{"formula": "C-type Sc2O3", "case": "complex formed by a N-for-O substitution and a Sc vacancy, q = 0, point group C1", "xc": "PBEsol at r2SCAN's lattice", "N–O bond length at the defect [Å]": 1.251}
{"formula": "baddeleyite (ZrO2)", "case": "complex formed by a Ge-for-Zr substitution and a N-for-O substitution, charge state +1, 3-fold coordinated O site, C1 symmetry", "xc": "PBEsol at r2SCAN's lattice", "N–O bond length at the defect [Å]": 1.470}
{"formula": "cubic Y2O3", "sg": "Ia-3", "case": "N on O's site next to a vacancy of Y, charge 0, C1 symmetry", "xc": "RPBE at r2SCAN's lattice", "N–O bond length at the defect [Å]": 1.267}